With PBEsol, we obtain for Zr3CN2 (#139) a formation energy of -1.66 eV/atom. With PET-OMat-S (machine-learned potential), we obtain for ordered Ga0.5Al0.5As (#156) a formation energy of -0.40 eV/atom. With PBEsol, we obtain for AlInO3 (R3c) a formation energy of -2.32 eV/atom. With PBE+D3(BJ), we obtain for an atomically thin sheet of ordered W0.5Mo0.5Se2 (#59) (1 layer) a formation energy of -0.51 eV/atom.